Computed values

| Compound | Symmetry | Method | Remark | Highest zone-center phonon [cm-1] |
|---|---|---|---|---|
| Ru5Zr4Y | P4/mmm | DFT-PBEsol | without LO-TO splitting | 277 |
| Ga2TiHf2 | P4/mbm | PET-OMat-S (machine-learned potential) | without LO-TO splitting | 248 |
| Cr5Mn | C2/m | MEAM (force field) | without LO-TO splitting | 287 |
| Pt2GeBi | Pbcm | PET-MAD-S 1.6 (machine-learned potential) | without LO-TO splitting | 211 |